First-principles data

| compound | symmetry | system | method | remark | magnetization M [μB per atom] |
|---|---|---|---|---|---|
| Co₆NiPd | Pmm2, #25 | - | hybrid DFT (HSE06) | doubtful: the cells may be in different spin or electronic states, so their differences needn't come from the stated change | 1.54 |
| ZnVO3 | P-1 | (001) surface, 5.0 Å film | vdW-DF-C09 | - | 0.20 |
| chromium sulfide chloride (CrSCl) | Pmmn, #59 | - | LDA+U | - | 1.00 |
| Co₇Ni | Immm, #71 | - | DFT (PBEsol) | - | 1.49 |
| GdAl | - | (110) film, about 8 Å thick, with Mg for the outermost Al | DFT (PBEsol) | - | 3.83 |
| HoNiBi | F-43m | (110) surface, 4.5 Å film | v2-sregTM | - | 1.31 |
| Nd₂CuZn₄Ga₃ | P4̄m2, #115 | - | HISS | - | 0.63 |
| Cu₃Nb₂O₈ (010) surface | P1̄, #2 | 4.8 Å film | hybrid DFT (HSE06) | not the ground state | 0.23 |